Relaxed structures from a DFT study of the etch step (*Ge)2(*GeI)GeI + I2(g) → (*Ge)(*GeI)GeI2 + *GeI (I2 breaking the Ge-Ge back bond) on Ge(100)-(2×1), with one I on each dimer atom

They can include metastable forms, forms that only their symmetry keeps from distorting, and reference structures, such as a clean host or a free molecule. Many lattices were held, and may come from another functional. Learned potentials proposed many of the starting structures, and made any amorphous part.

A slab (56 Ge, 16 H and 10 I atoms), relaxed in r2SCAN+rVV10 with the first 32 atoms held:
82
Lattice="11.3135 0 0 0 11.3135 0 0 0 30" pbc="T T F"
H 3.677 0.849 6.007
H 9.331 0.846 6
H 4.808 1.98 6.007
H 10.467 1.982 6
H 0.846 3.674 6
H 6.505 3.677 6.007
H 1.982 4.811 6
H 7.637 4.808 6.007
H 3.674 6.503 6
H 9.334 6.505 6.007
H 4.811 7.639 6
H 10.465 7.637 6.007
H 0.849 9.334 6.007
H 6.503 9.331 6
H 1.98 10.465 6.007
H 7.639 10.467 6
Ge 2.828 0 6.937
Ge 8.485 0 6.937
Ge 0 2.828 6.937
Ge 5.657 2.828 6.937
Ge 2.828 5.657 6.937
Ge 8.485 5.657 6.937
Ge 0 8.485 6.937
Ge 5.657 8.485 6.937
Ge 1.414 1.414 8.352
Ge 7.071 1.414 8.352
Ge 4.243 4.243 8.352
Ge 9.899 4.243 8.352
Ge 1.414 7.071 8.352
Ge 7.071 7.071 8.352
Ge 4.243 9.899 8.352
Ge 9.899 9.899 8.352
Ge 8.5 2.803 9.75
Ge 11.307 0.011 9.776
Ge 2.804 2.862 9.758
Ge 0.034 5.633 9.77
Ge 5.622 5.681 9.769
Ge 2.85 8.456 9.757
Ge 8.47 8.508 9.751
Ge 5.662 11.307 9.78
Ge 4.213 1.439 11.123
Ge 7.05 4.225 11.086
Ge 9.922 7.09 11.087
Ge 1.44 9.881 11.118
Ge 9.908 1.437 11.236
Ge 7.062 9.878 11.236
Ge 1.449 4.255 11.279
Ge 4.206 7.06 11.275
Ge 8.485 5.659 12.397
Ge 2.824 0.004 12.512
Ge 5.622 2.854 12.513
Ge 0.049 8.454 12.509
Ge 8.488 11.312 12.64
Ge 0.017 2.847 12.703
Ge 5.632 8.47 12.698
Ge 2.831 5.657 12.826
Ge 7.096 6.938 13.935
Ge 9.966 9.859 13.94
Ge 7.006 1.443 13.954
Ge 9.858 4.372 13.95
Ge 4.214 9.972 14.05
Ge 1.429 1.339 14.057
Ge 4.32 4.172 14.201
Ge 1.333 7.131 14.205
Ge 8.083 3.263 15.135
Ge 8.872 8.047 15.11
Ge 5.193 0.544 15.328
Ge 3.316 2.205 15.325
Ge 2.335 9.103 15.325
Ge 0.453 10.76 15.33
Ge 6.342 5.043 15.355
Ge 10.613 6.276 15.361
I 2.81 5.642 16.867
I 7.627 8.941 17.107
I 9.337 2.448 17.162
I 2.368 2.129 17.673
I 3.304 9.165 17.664
I 5.908 0.759 17.764
I 11.064 10.58 17.767
I 6.37 5.295 17.866
I 10.581 6.093 17.881
I 2.798 5.648 19.563

A slab (56 Ge, 16 H and 10 I atoms), relaxed in r2SCAN+rVV10 with the first 32 atoms held:
82
Lattice="11.3135 0 0 0 11.3135 0 0 0 30" pbc="T T F"
H 3.677 0.849 6.007
H 9.331 0.846 6
H 4.808 1.98 6.007
H 10.467 1.982 6
H 0.846 3.674 6
H 6.505 3.677 6.007
H 1.982 4.811 6
H 7.637 4.808 6.007
H 3.674 6.503 6
H 9.334 6.505 6.007
H 4.811 7.639 6
H 10.465 7.637 6.007
H 0.849 9.334 6.007
H 6.503 9.331 6
H 1.98 10.465 6.007
H 7.639 10.467 6
Ge 2.828 0 6.937
Ge 8.485 0 6.937
Ge 0 2.828 6.937
Ge 5.657 2.828 6.937
Ge 2.828 5.657 6.937
Ge 8.485 5.657 6.937
Ge 0 8.485 6.937
Ge 5.657 8.485 6.937
Ge 1.414 1.414 8.352
Ge 7.071 1.414 8.352
Ge 4.243 4.243 8.352
Ge 9.899 4.243 8.352
Ge 1.414 7.071 8.352
Ge 7.071 7.071 8.352
Ge 4.243 9.899 8.352
Ge 9.899 9.899 8.352
Ge 2.873 8.444 9.741
Ge 11.292 0.026 9.767
Ge 8.493 2.809 9.755
Ge 2.807 2.854 9.758
Ge 0.01 5.636 9.758
Ge 5.639 5.678 9.774
Ge 8.464 8.507 9.764
Ge 5.665 11.309 9.797
Ge 1.456 9.888 11.046
Ge 7.084 4.251 11.118
Ge 9.903 7.077 11.104
Ge 9.868 1.426 11.248
Ge 4.239 1.471 11.153
Ge 1.395 4.225 11.235
Ge 4.231 7.057 11.273
Ge 7.069 9.877 11.274
Ge 0.054 8.495 12.426
Ge 8.522 5.633 12.496
Ge 2.839 11.284 12.461
Ge 5.668 2.902 12.564
Ge 8.47 0.01 12.715
Ge 11.296 2.817 12.706
Ge 2.777 5.642 12.7
Ge 5.659 8.451 12.756
Ge 10.017 9.844 13.928
Ge 1.365 1.226 13.973
Ge 7.195 6.97 14.044
Ge 1.34 7.141 14.02
Ge 4.219 9.981 14.039
Ge 6.971 1.47 14.059
Ge 4.184 4.197 14.092
Ge 9.894 4.336 14.069
Ge 3.172 2.231 15.153
Ge 9.002 8.078 15.201
Ge 5.066 0.6 15.348
Ge 8.131 3.204 15.322
Ge 2.382 8.991 15.251
Ge 0.521 10.664 15.334
Ge 10.801 6.273 15.38
Ge 6.901 5.31 15.901
I 4.429 5.132 16.705
I 7.671 9.488 16.859
I 9.308 2.206 17.296
I 2.125 2.504 17.446
I 3.394 8.679 17.539
I 0.495 5.992 17.677
I 5.546 0.775 17.849
I 0.008 10.526 17.824
I 7.972 5.885 18.122
I 4.29 5.573 19.684

A slab (56 Ge, 16 H and 10 I atoms), relaxed in r2SCAN+rVV10 with the first 32 atoms held:
82
Lattice="11.3135 0 0 0 11.3135 0 0 0 30" pbc="T T F"
H 3.677 0.849 6.007
H 9.331 0.846 6
H 4.808 1.98 6.007
H 10.467 1.982 6
H 0.846 3.674 6
H 6.505 3.677 6.007
H 1.982 4.811 6
H 7.637 4.808 6.007
H 3.674 6.503 6
H 9.334 6.505 6.007
H 4.811 7.639 6
H 10.465 7.637 6.007
H 0.849 9.334 6.007
H 6.503 9.331 6
H 1.98 10.465 6.007
H 7.639 10.467 6
Ge 2.828 0 6.937
Ge 8.485 0 6.937
Ge 0 2.828 6.937
Ge 5.657 2.828 6.937
Ge 2.828 5.657 6.937
Ge 8.485 5.657 6.937
Ge 0 8.485 6.937
Ge 5.657 8.485 6.937
Ge 1.414 1.414 8.352
Ge 7.071 1.414 8.352
Ge 4.243 4.243 8.352
Ge 9.899 4.243 8.352
Ge 1.414 7.071 8.352
Ge 7.071 7.071 8.352
Ge 4.243 9.899 8.352
Ge 9.899 9.899 8.352
Ge 2.874 8.445 9.744
Ge 11.293 0.026 9.766
Ge 8.493 2.81 9.755
Ge 2.809 2.852 9.759
Ge 0.009 5.635 9.756
Ge 5.639 5.678 9.774
Ge 8.465 8.507 9.762
Ge 5.664 11.307 9.796
Ge 1.461 9.895 11.048
Ge 7.083 4.251 11.115
Ge 9.906 7.081 11.1
Ge 9.869 1.425 11.246
Ge 4.243 1.473 11.153
Ge 1.396 4.227 11.23
Ge 4.232 7.057 11.275
Ge 7.07 9.876 11.272
Ge 0.055 8.501 12.423
Ge 8.524 5.635 12.488
Ge 2.843 11.292 12.465
Ge 5.664 2.909 12.562
Ge 8.467 0.013 12.713
Ge 11.301 2.816 12.701
Ge 2.775 5.64 12.696
Ge 5.661 8.451 12.758
Ge 10.017 9.85 13.924
Ge 1.367 1.231 13.981
Ge 7.204 6.97 14.042
Ge 1.346 7.148 14.012
Ge 4.222 9.984 14.038
Ge 6.971 1.478 14.053
Ge 4.185 4.205 14.096
Ge 9.897 4.339 14.055
Ge 3.176 2.235 15.161
Ge 9.011 8.079 15.197
Ge 5.072 0.605 15.343
Ge 8.144 3.204 15.315
Ge 2.385 8.995 15.253
Ge 0.52 10.664 15.331
Ge 10.809 6.273 15.369
Ge 6.924 5.312 15.907
I 4.441 5.147 16.699
I 7.675 9.483 16.853
I 9.353 2.207 17.269
I 2.167 2.476 17.474
I 3.395 8.694 17.543
I 0.522 5.965 17.653
I 5.585 0.779 17.837
I 0.005 10.511 17.819
I 7.997 5.884 18.124
I 4.337 5.597 19.674

A slab (56 Ge, 16 H and 10 I atoms), relaxed in r2SCAN+rVV10 with the first 32 atoms held:
82
Lattice="11.3135 0 0 0 11.3135 0 0 0 30" pbc="T T F"
H 3.677 0.849 6.007
H 9.331 0.846 6
H 4.808 1.98 6.007
H 10.467 1.982 6
H 0.846 3.674 6
H 6.505 3.677 6.007
H 1.982 4.811 6
H 7.637 4.808 6.007
H 3.674 6.503 6
H 9.334 6.505 6.007
H 4.811 7.639 6
H 10.465 7.637 6.007
H 0.849 9.334 6.007
H 6.503 9.331 6
H 1.98 10.465 6.007
H 7.639 10.467 6
Ge 2.828 0 6.937
Ge 8.485 0 6.937
Ge 0 2.828 6.937
Ge 5.657 2.828 6.937
Ge 2.828 5.657 6.937
Ge 8.485 5.657 6.937
Ge 0 8.485 6.937
Ge 5.657 8.485 6.937
Ge 1.414 1.414 8.352
Ge 7.071 1.414 8.352
Ge 4.243 4.243 8.352
Ge 9.899 4.243 8.352
Ge 1.414 7.071 8.352
Ge 7.071 7.071 8.352
Ge 4.243 9.899 8.352
Ge 9.899 9.899 8.352
Ge 0.004 5.639 9.74
Ge 2.87 8.45 9.749
Ge 11.301 0.018 9.774
Ge 2.813 2.847 9.76
Ge 8.5 2.803 9.756
Ge 5.632 5.678 9.77
Ge 8.466 8.509 9.762
Ge 5.667 11.308 9.799
Ge 7.094 4.263 11.101
Ge 9.93 7.098 11.091
Ge 1.469 9.897 11.078
Ge 4.246 1.47 11.169
Ge 1.362 4.207 11.201
Ge 9.876 1.416 11.252
Ge 4.225 7.053 11.275
Ge 7.063 9.87 11.275
Ge 8.559 5.634 12.447
Ge 0.07 8.495 12.458
Ge 2.857 11.29 12.505
Ge 5.704 2.907 12.566
Ge 2.687 5.668 12.649
Ge 11.297 2.807 12.716
Ge 8.475 11.312 12.712
Ge 5.663 8.436 12.76
Ge 3.974 4.044 13.95
Ge 10.017 9.844 13.947
Ge 1.367 1.221 14.018
Ge 9.924 4.378 14.037
Ge 7.275 7 13.984
Ge 6.983 1.456 14.067
Ge 1.267 7.09 14.087
Ge 4.221 9.946 14.074
Ge 9.07 8.038 15.202
Ge 3.174 2.149 15.279
Ge 8.176 3.2 15.274
Ge 2.373 8.948 15.288
Ge 5.106 0.557 15.373
Ge 0.524 10.651 15.357
Ge 10.794 6.188 15.564
Ge 6.934 5.323 15.802
I 4.325 5.586 16.119
I 7.733 9.426 16.877
I 9.405 2.342 17.28
I 2.421 2.696 17.603
I 3.352 8.709 17.625
I 0.064 10.662 17.85
I 5.67 0.74 17.852
I 0.571 5.937 17.928
I 7.584 5.813 18.192
I 2.485 5.553 20.241

A slab (56 Ge, 16 H and 10 I atoms), relaxed in r2SCAN+rVV10 with the first 32 atoms held:
82
Lattice="11.3135 0 0 0 11.3135 0 0 0 30" pbc="T T F"
H 3.677 0.849 6.007
H 9.331 0.846 6
H 4.808 1.98 6.007
H 10.467 1.982 6
H 0.846 3.674 6
H 6.505 3.677 6.007
H 1.982 4.811 6
H 7.637 4.808 6.007
H 3.674 6.503 6
H 9.334 6.505 6.007
H 4.811 7.639 6
H 10.465 7.637 6.007
H 0.849 9.334 6.007
H 6.503 9.331 6
H 1.98 10.465 6.007
H 7.639 10.467 6
Ge 2.828 0 6.937
Ge 8.485 0 6.937
Ge 0 2.828 6.937
Ge 5.657 2.828 6.937
Ge 2.828 5.657 6.937
Ge 8.485 5.657 6.937
Ge 0 8.485 6.937
Ge 5.657 8.485 6.937
Ge 1.414 1.414 8.352
Ge 7.071 1.414 8.352
Ge 4.243 4.243 8.352
Ge 9.899 4.243 8.352
Ge 1.414 7.071 8.352
Ge 7.071 7.071 8.352
Ge 4.243 9.899 8.352
Ge 9.899 9.899 8.352
Ge 11.312 5.643 9.738
Ge 2.87 8.447 9.749
Ge 11.295 0.022 9.774
Ge 2.814 2.846 9.759
Ge 8.507 2.804 9.761
Ge 5.643 5.67 9.773
Ge 8.463 8.512 9.765
Ge 5.67 11.304 9.799
Ge 7.101 4.255 11.118
Ge 9.924 7.096 11.095
Ge 1.466 9.901 11.069
Ge 4.251 1.468 11.163
Ge 1.35 4.206 11.192
Ge 9.877 1.417 11.267
Ge 4.235 7.046 11.268
Ge 7.067 9.869 11.285
Ge 8.559 5.644 12.473
Ge 0.063 8.505 12.453
Ge 2.854 11.289 12.486
Ge 5.718 2.883 12.573
Ge 2.706 5.635 12.627
Ge 8.453 0.027 12.731
Ge 0.01 2.799 12.733
Ge 5.644 8.443 12.761
Ge 3.958 3.976 13.925
Ge 10.033 9.888 13.945
Ge 1.43 1.245 14.037
Ge 7.25 7.002 14.006
Ge 4.268 10.024 14.05
Ge 6.906 1.401 14.122
Ge 9.895 4.332 14.059
Ge 1.344 7.133 14.056
Ge 9.01 8.121 15.194
Ge 3.304 2.055 15.314
Ge 8.143 3.161 15.296
Ge 2.421 8.999 15.254
Ge 10.763 6.281 15.386
Ge 0.551 10.679 15.352
Ge 5.213 0.396 15.658
Ge 6.946 5.311 15.831
I 4.326 5.611 16.008
I 7.747 9.424 16.991
I 9.375 2.369 17.323
I 2.262 2.811 17.493
I 3.392 8.733 17.605
I 0.146 6.12 17.804
I 0.091 10.698 17.844
I 5.761 1.027 18.272
I 7.39 5.742 18.275
I 6.486 2.17 20.825

A slab (56 Ge, 16 H and 10 I atoms), relaxed in r2SCAN+rVV10 with the first 32 atoms held:
82
Lattice="11.3135 0 0 0 11.3135 0 0 0 30" pbc="T T F"
H 3.677 0.849 6.007
H 9.331 0.846 6
H 4.808 1.98 6.007
H 10.467 1.982 6
H 0.846 3.674 6
H 6.505 3.677 6.007
H 1.982 4.811 6
H 7.637 4.808 6.007
H 3.674 6.503 6
H 9.334 6.505 6.007
H 4.811 7.639 6
H 10.465 7.637 6.007
H 0.849 9.334 6.007
H 6.503 9.331 6
H 1.98 10.465 6.007
H 7.639 10.467 6
Ge 2.828 0 6.937
Ge 8.485 0 6.937
Ge 0 2.828 6.937
Ge 5.657 2.828 6.937
Ge 2.828 5.657 6.937
Ge 8.485 5.657 6.937
Ge 0 8.485 6.937
Ge 5.657 8.485 6.937
Ge 1.414 1.414 8.352
Ge 7.071 1.414 8.352
Ge 4.243 4.243 8.352
Ge 9.899 4.243 8.352
Ge 1.414 7.071 8.352
Ge 7.071 7.071 8.352
Ge 4.243 9.899 8.352
Ge 9.899 9.899 8.352
Ge 2.834 2.833 9.749
Ge 11.288 5.653 9.727
Ge 11.294 0.029 9.764
Ge 8.503 2.8 9.761
Ge 5.646 5.673 9.779
Ge 2.885 8.447 9.752
Ge 8.448 8.518 9.769
Ge 5.666 11.305 9.814
Ge 1.475 9.918 11.046
Ge 1.355 4.205 11.119
Ge 7.087 4.234 11.123
Ge 9.87 7.073 11.102
Ge 4.26 1.475 11.199
Ge 9.872 1.409 11.262
Ge 4.254 7.055 11.285
Ge 7.047 9.864 11.312
Ge 0.028 8.53 12.368
Ge 8.536 5.582 12.512
Ge 2.86 11.286 12.513
Ge 5.689 2.921 12.634
Ge 2.681 5.631 12.552
Ge 8.433 0.034 12.744
Ge 0.063 2.792 12.658
Ge 5.7 8.388 12.842
Ge 1.356 7.202 13.923
Ge 10.011 9.859 13.888
Ge 1.448 1.289 14.042
Ge 4.018 4.195 14.003
Ge 10.032 4.32 14
Ge 7.247 6.856 14.144
Ge 4.265 9.992 14.088
Ge 7.043 1.549 14.179
Ge 9.069 8.05 15.17
Ge 2.329 9.055 15.224
Ge 3.246 2.271 15.343
Ge 10.887 6.273 15.288
Ge 0.477 10.717 15.326
Ge 5.125 0.595 15.436
Ge 8.383 3.232 15.387
I 4.153 6.229 15.599
Ge 7.158 5.212 16.218
I 7.61 9.491 16.705
I 9.387 2.153 17.411
I 0.586 5.737 17.523
I 2.162 2.348 17.628
I 3.138 8.644 17.632
I 5.584 3.796 17.711
I 11.18 10.383 17.792
I 5.426 0.275 17.977
I 8.31 6.215 18.275

A slab (56 Ge, 16 H and 10 I atoms), relaxed in r2SCAN+rVV10 with the first 32 atoms held:
82
Lattice="11.3135 0 0 0 11.3135 0 0 0 30" pbc="T T F"
H 3.677 0.849 6.007
H 9.331 0.846 6
H 4.808 1.98 6.007
H 10.467 1.982 6
H 0.846 3.674 6
H 6.505 3.677 6.007
H 1.982 4.811 6
H 7.637 4.808 6.007
H 3.674 6.503 6
H 9.334 6.505 6.007
H 4.811 7.639 6
H 10.465 7.637 6.007
H 0.849 9.334 6.007
H 6.503 9.331 6
H 1.98 10.465 6.007
H 7.639 10.467 6
Ge 2.828 0 6.937
Ge 8.485 0 6.937
Ge 0 2.828 6.937
Ge 5.657 2.828 6.937
Ge 2.828 5.657 6.937
Ge 8.485 5.657 6.937
Ge 0 8.485 6.937
Ge 5.657 8.485 6.937
Ge 1.414 1.414 8.352
Ge 7.071 1.414 8.352
Ge 4.243 4.243 8.352
Ge 9.899 4.243 8.352
Ge 1.414 7.071 8.352
Ge 7.071 7.071 8.352
Ge 4.243 9.899 8.352
Ge 9.899 9.899 8.352
Ge 11.301 0.011 9.753
Ge 8.502 2.816 9.77
Ge 2.805 2.861 9.763
Ge 0.02 5.649 9.763
Ge 5.633 5.681 9.761
Ge 2.852 8.459 9.776
Ge 8.461 8.49 9.772
Ge 5.677 11.289 9.751
Ge 4.263 1.429 11.078
Ge 7.064 4.261 11.11
Ge 9.896 7.06 11.128
Ge 1.402 9.887 11.109
Ge 9.917 1.412 11.231
Ge 7.02 9.856 11.247
Ge 1.454 4.304 11.256
Ge 4.243 7.054 11.278
Ge 2.862 11.31 12.432
Ge 5.609 2.888 12.481
Ge 8.468 5.657 12.527
Ge 0.015 8.45 12.512
Ge 0.035 2.87 12.645
Ge 8.47 11.273 12.616
Ge 2.859 5.684 12.813
Ge 5.628 8.44 12.784
Ge 1.534 1.416 13.907
Ge 7.024 1.458 13.869
Ge 9.877 4.274 14.009
Ge 9.903 9.826 13.964
Ge 7.138 6.988 14.149
Ge 4.059 9.897 14.071
Ge 4.36 4.224 14.199
Ge 1.363 7.162 14.169
Ge 5.144 0.503 15.078
Ge 0.398 10.977 15.091
Ge 8.037 3.2 15.223
Ge 3.393 2.269 15.322
Ge 10.765 6.135 15.314
Ge 9.046 7.98 15.348
Ge 6.368 5.028 15.425
Ge 2.049 9.178 15.413
I 3.218 5.965 16.684
I 4.997 8.297 16.936
I 11.231 0.862 17.229
I 5.959 10.978 17.414
I 8.111 2.295 17.606
I 11.036 5.187 17.649
I 8.926 8.671 17.784
I 3.286 2.489 17.853
I 6.617 5.421 17.956
I 1.635 8.978 17.956

A slab (56 Ge, 16 H and 10 I atoms), relaxed in r2SCAN+rVV10 with the first 32 atoms held:
82
Lattice="11.3135 0 0 0 11.3135 0 0 0 30" pbc="T T F"
H 3.677 0.849 6.007
H 9.331 0.846 6
H 4.808 1.98 6.007
H 10.467 1.982 6
H 0.846 3.674 6
H 6.505 3.677 6.007
H 1.982 4.811 6
H 7.637 4.808 6.007
H 3.674 6.503 6
H 9.334 6.505 6.007
H 4.811 7.639 6
H 10.465 7.637 6.007
H 0.849 9.334 6.007
H 6.503 9.331 6
H 1.98 10.465 6.007
H 7.639 10.467 6
Ge 2.828 0 6.937
Ge 8.485 0 6.937
Ge 0 2.828 6.937
Ge 5.657 2.828 6.937
Ge 2.828 5.657 6.937
Ge 8.485 5.657 6.937
Ge 0 8.485 6.937
Ge 5.657 8.485 6.937
Ge 1.414 1.414 8.352
Ge 7.071 1.414 8.352
Ge 4.243 4.243 8.352
Ge 9.899 4.243 8.352
Ge 1.414 7.071 8.352
Ge 7.071 7.071 8.352
Ge 4.243 9.899 8.352
Ge 9.899 9.899 8.352
Ge 11.295 0.019 9.774
Ge 8.509 2.804 9.754
Ge 2.804 2.852 9.756
Ge 0.021 5.636 9.77
Ge 5.637 5.677 9.773
Ge 2.853 8.461 9.753
Ge 8.462 8.509 9.756
Ge 5.676 11.293 9.771
Ge 4.229 1.418 11.1
Ge 7.081 4.228 11.098
Ge 9.891 7.079 11.096
Ge 1.425 9.884 11.099
Ge 9.891 1.426 11.259
Ge 1.423 4.235 11.259
Ge 4.234 7.084 11.259
Ge 7.079 9.892 11.258
Ge 5.653 2.825 12.475
Ge 8.49 5.651 12.47
Ge 0.003 8.48 12.476
Ge 2.832 11.303 12.48
Ge 8.484 0.003 12.718
Ge 0.001 2.831 12.722
Ge 2.824 5.663 12.719
Ge 5.656 8.489 12.72
Ge 1.458 1.32 14.022
Ge 6.98 1.458 14.03
Ge 4.345 4.217 14.017
Ge 9.862 4.338 14.03
Ge 7.119 6.98 14.006
Ge 1.32 7.114 14.038
Ge 9.996 9.862 14.018
Ge 4.203 9.987 14.044
Ge 3.318 2.36 15.195
Ge 8.017 3.303 15.219
Ge 8.946 8.024 15.207
Ge 2.359 8.952 15.243
Ge 6.246 5.088 15.332
Ge 5.088 0.576 15.363
Ge 10.723 6.245 15.356
Ge 0.577 10.735 15.351
I 2.231 3.213 17.335
I 8.876 2.437 17.422
I 7.979 8.903 17.361
I 3.176 8.085 17.459
I 5.894 5.293 17.817
I 0.254 10.95 17.847
I 5.286 0.37 17.875
I 10.951 6.012 17.86
I 2.944 4.743 20.265
I 2.861 6.054 22.628

A slab (56 Ge, 16 H and 10 I atoms), relaxed in r2SCAN+rVV10 with the first 32 atoms held:
82
Lattice="11.3135 0 0 0 11.3135 0 0 0 30" pbc="T T F"
H 3.677 0.849 6.007
H 9.331 0.846 6
H 4.808 1.98 6.007
H 10.467 1.982 6
H 0.846 3.674 6
H 6.505 3.677 6.007
H 1.982 4.811 6
H 7.637 4.808 6.007
H 3.674 6.503 6
H 9.334 6.505 6.007
H 4.811 7.639 6
H 10.465 7.637 6.007
H 0.849 9.334 6.007
H 6.503 9.331 6
H 1.98 10.465 6.007
H 7.639 10.467 6
Ge 2.828 0 6.937
Ge 8.485 0 6.937
Ge 0 2.828 6.937
Ge 5.657 2.828 6.937
Ge 2.828 5.657 6.937
Ge 8.485 5.657 6.937
Ge 0 8.485 6.937
Ge 5.657 8.485 6.937
Ge 1.414 1.414 8.352
Ge 7.071 1.414 8.352
Ge 4.243 4.243 8.352
Ge 9.899 4.243 8.352
Ge 1.414 7.071 8.352
Ge 7.071 7.071 8.352
Ge 4.243 9.899 8.352
Ge 9.899 9.899 8.352
Ge 5.628 5.686 9.748
Ge 5.671 0 9.771
Ge 11.295 0.019 9.777
Ge 2.809 2.843 9.763
Ge 8.529 2.784 9.758
Ge 0 5.642 9.77
Ge 2.829 8.483 9.762
Ge 8.469 8.506 9.763
Ge 7.076 4.236 11.041
Ge 4.234 1.426 11.143
Ge 9.884 7.078 11.139
Ge 1.408 9.902 11.139
Ge 1.367 4.193 11.231
Ge 4.229 7.087 11.224
Ge 7.122 9.949 11.234
Ge 9.916 1.402 11.289
Ge 5.76 2.809 12.471
Ge 8.508 5.548 12.469
Ge 11.311 8.486 12.536
Ge 2.826 11.311 12.538
Ge 2.754 5.666 12.614
Ge 5.651 8.561 12.615
Ge 8.497 0.023 12.78
Ge 11.296 2.82 12.78
Ge 4.196 4.109 13.814
Ge 7.208 7.113 13.808
Ge 1.34 7.074 14.042
Ge 4.248 9.979 14.048
Ge 1.465 1.31 14.132
Ge 7.14 1.618 14.11
Ge 9.714 4.189 14.113
Ge 10 9.848 14.13
Ge 5.235 0.572 15.273
Ge 3.397 2.308 15.289
Ge 10.762 6.087 15.284
Ge 9.011 7.91 15.28
Ge 2.455 8.864 15.272
I 5.459 5.856 15.443
Ge 0.669 10.64 15.449
Ge 7.925 3.405 15.701
I 9.616 1.726 16.819
I 2.961 3.237 17.58
I 3.232 8.065 17.555
I 8.033 8.313 17.563
I 5.708 0.245 17.736
I 11.064 5.579 17.729
I 0.563 10.752 18.003
I 7.3 4.149 19.196
Ge 8.681 1.947 19.604
I 10.93 2.878 20.585

A slab (56 Ge, 16 H and 10 I atoms), relaxed in r2SCAN+rVV10 with the first 32 atoms held:
82
Lattice="11.3135 0 0 0 11.3135 0 0 0 30" pbc="T T F"
H 3.677 0.849 6.007
H 9.331 0.846 6
H 4.808 1.98 6.007
H 10.467 1.982 6
H 0.846 3.674 6
H 6.505 3.677 6.007
H 1.982 4.811 6
H 7.637 4.808 6.007
H 3.674 6.503 6
H 9.334 6.505 6.007
H 4.811 7.639 6
H 10.465 7.637 6.007
H 0.849 9.334 6.007
H 6.503 9.331 6
H 1.98 10.465 6.007
H 7.639 10.467 6
Ge 2.828 0 6.937
Ge 8.485 0 6.937
Ge 0 2.828 6.937
Ge 5.657 2.828 6.937
Ge 2.828 5.657 6.937
Ge 8.485 5.657 6.937
Ge 0 8.485 6.937
Ge 5.657 8.485 6.937
Ge 1.414 1.414 8.352
Ge 7.071 1.414 8.352
Ge 4.243 4.243 8.352
Ge 9.899 4.243 8.352
Ge 1.414 7.071 8.352
Ge 7.071 7.071 8.352
Ge 4.243 9.899 8.352
Ge 9.899 9.899 8.352
Ge 5.629 5.685 9.748
Ge 5.672 0 9.771
Ge 11.294 0.019 9.776
Ge 2.809 2.843 9.763
Ge 8.53 2.784 9.757
Ge 0 5.642 9.77
Ge 2.829 8.484 9.761
Ge 8.469 8.506 9.763
Ge 7.079 4.237 11.041
Ge 4.235 1.428 11.143
Ge 9.887 7.08 11.141
Ge 1.41 9.904 11.137
Ge 1.364 4.192 11.233
Ge 4.227 7.085 11.223
Ge 7.121 9.948 11.235
Ge 9.913 1.4 11.289
Ge 2.824 0.002 12.536
Ge 5.765 2.808 12.47
Ge 8.506 5.553 12.471
Ge 0.002 8.487 12.537
Ge 2.751 5.665 12.614
Ge 5.647 8.56 12.614
Ge 8.496 0.02 12.781
Ge 11.291 2.819 12.781
Ge 4.199 4.108 13.806
Ge 7.203 7.115 13.809
Ge 1.337 7.071 14.049
Ge 4.24 9.978 14.04
Ge 1.461 1.313 14.131
Ge 7.125 1.601 14.115
Ge 9.699 4.179 14.115
Ge 10.005 9.849 14.13
Ge 5.225 0.555 15.285
Ge 3.4 2.303 15.275
Ge 10.743 6.087 15.275
Ge 9.001 7.92 15.284
Ge 2.453 8.865 15.273
I 5.455 5.857 15.441
Ge 0.671 10.646 15.452
Ge 7.907 3.394 15.7
I 9.593 1.726 16.84
I 2.995 3.284 17.557
I 3.256 8.091 17.555
I 8.053 8.358 17.567
I 5.736 0.274 17.733
I 11.072 5.636 17.742
I 0.543 10.737 18.006
I 7.154 4.09 19.156
Ge 9.331 2.686 19.618
I 8.345 0.463 20.605

A slab (56 Ge, 16 H and 10 I atoms), relaxed in r2SCAN+rVV10 with the first 32 atoms held:
82
Lattice="11.3135 0 0 0 11.3135 0 0 0 30" pbc="T T F"
H 3.677 0.849 6.007
H 9.331 0.846 6
H 4.808 1.98 6.007
H 10.467 1.982 6
H 0.846 3.674 6
H 6.505 3.677 6.007
H 1.982 4.811 6
H 7.637 4.808 6.007
H 3.674 6.503 6
H 9.334 6.505 6.007
H 4.811 7.639 6
H 10.465 7.637 6.007
H 0.849 9.334 6.007
H 6.503 9.331 6
H 1.98 10.465 6.007
H 7.639 10.467 6
Ge 2.828 0 6.937
Ge 8.485 0 6.937
Ge 0 2.828 6.937
Ge 5.657 2.828 6.937
Ge 2.828 5.657 6.937
Ge 8.485 5.657 6.937
Ge 0 8.485 6.937
Ge 5.657 8.485 6.937
Ge 1.414 1.414 8.352
Ge 7.071 1.414 8.352
Ge 4.243 4.243 8.352
Ge 9.899 4.243 8.352
Ge 1.414 7.071 8.352
Ge 7.071 7.071 8.352
Ge 4.243 9.899 8.352
Ge 9.899 9.899 8.352
Ge 5.627 5.687 9.748
Ge 5.672 0 9.771
Ge 11.295 0.019 9.778
Ge 2.809 2.842 9.766
Ge 8.53 2.785 9.756
Ge 0 5.641 9.771
Ge 2.83 8.483 9.758
Ge 8.471 8.505 9.765
Ge 7.079 4.239 11.038
Ge 4.236 1.426 11.144
Ge 9.888 7.077 11.143
Ge 1.412 9.901 11.136
Ge 1.362 4.191 11.236
Ge 4.226 7.088 11.223
Ge 7.123 9.952 11.235
Ge 9.914 1.402 11.289
Ge 5.765 2.812 12.468
Ge 8.505 5.552 12.471
Ge 0.003 8.486 12.536
Ge 2.826 11.312 12.537
Ge 2.75 5.667 12.613
Ge 5.648 8.564 12.612
Ge 8.501 0.023 12.783
Ge 11.29 2.815 12.787
Ge 4.196 4.108 13.804
Ge 7.206 7.12 13.805
Ge 1.337 7.072 14.049
Ge 4.245 9.979 14.046
Ge 1.462 1.306 14.131
Ge 7.125 1.606 14.112
Ge 9.707 4.192 14.117
Ge 10.008 9.849 14.127
Ge 5.224 0.569 15.284
Ge 3.394 2.308 15.275
Ge 10.747 6.094 15.287
Ge 9.005 7.922 15.279
Ge 2.453 8.865 15.271
I 5.452 5.862 15.431
Ge 0.671 10.641 15.459
Ge 7.946 3.366 15.701
I 9.627 1.682 16.838
I 2.932 3.247 17.559
I 3.246 8.077 17.553
I 8.071 8.386 17.564
I 5.75 0.282 17.736
I 11.039 5.57 17.738
I 0.563 10.728 18.008
Ge 8.829 2.459 19.589
I 8.432 0.053 20.548
I 11.235 2.873 20.544
